DFT results

NH3 on α-cristobalite SiO2(101) with 4.9 Si-H/nm², undissociated, 0.61 molecules/nm²
functional: r2SCAN+rVV10
remark: not checked against measurements
adsorption energy (negative if bound): -0.25 eV